1. alpha-quartz SiO2 [P3221], Nb_Si defect: DD-RSH-CAM (remark: this method missed its lab check) highest stable charge state 1 e
2. monoclinic HfO2, Ni_i defect: HSE (remark: a lower state may be missing; a further charge may be stable; this method missed its lab check) highest stable charge state 3 e, lowest charge state that is stable 0.00 e